crystal; symmetry; system; theory; remark; hole eff. mass (directional harmonic avg.) [m₀]
tetragonal Ba2PbSn3O9; P4/mmm; [100] axis strained uniaxially by +2%; GGA-PBEsol; doubtful; 1.078
monoclinic Cd3Zn3STe5; Cm; -; GGA-PBE; -; 0.208